[HSEsol] tetragonal BeGaBS4 [I-4, no. 82]: calculated least direct gap = 3.20 eV, density = 3.22 g/cm³